GaB3N4 (#44) by r2SCAN+D3(BJ) -> mean electron mass 0.61 electron masses